Computed values

| Formula | Space group | Method | Total magnetic moment per atom [μB/atom] |
|---|---|---|---|
| Cu4MnCl6F | F-43m | r2SCAN+U | 0.33 |
| Rh14ZnAl | P4/mmm | DFT-r2SCAN | 0.00 |
| CoMnIO₆ | No. 163 | r2SCAN+U | 0.00 |
| MnBr₂ | No. 164 | r2SCAN+U+rVV10 | 0.00 |
| NbNiPt₅ | No. 123 | DFT-r2SCAN | 0.26 |
| KSr₂TiCl₈ | No. 10 | r2SCAN+U+rVV10 | 0.08 |
| La₈Bi₃As₃ | No. 5 | r2SCAN+rVV10 | 0.06 |
| Mn₂Pd₅Zn | No. 55 | DFT-r2SCAN | 1.12 |
| La₇SbS₅ | No. 63 | r2SCAN+rVV10 | 0.00 |
| CoTa2S5 | Cmcm | r2SCAN+rVV10 | 0.00 |
| Zr₈Co₂Zn | No. 12 | DFT-r2SCAN | 0.00 |
| Gd2CuSi3 | Fmmm | DFT-r2SCAN | 0.00 |
| Na₂MgMnO₄ | No. 10 | r2SCAN+U | 0.00 |
| LaCrSeO₆ | No. 163 | r2SCAN+U | 0.00 |
| TlMnVS₃ | No. 63 | DFT-r2SCAN | 0.00 |
| FrMgFeF₆ | No. 74 | r2SCAN+U | 0.00 |